Calculated properties

Formula, Symmetry, Functional, Result
C10H16N10S2Zn, C2/c, r²SCAN+rVV10, quadrupole coupling size (S) 33.9 MHz; highest NQR line (S) 16.9 MHz
C13H13ClCuN2O2, P-1, r²SCAN+rVV10, quadrupole coupling size (Cl) 24.8 MHz; highest NQR line (Cl) 12.5 MHz